Simulation summary

| formula | system | method | remark | adsorption energy relative to the isolated gas-phase atom (positive = exothermic) [eV] |
|---|---|---|---|---|
| single Zn adatom on a free monolayer of MoS2, with one top S in 16 missing | unreacted with the surface | PBEsol | the same calculation in r2SCAN+rVV10 missed its lab check | 0.97 |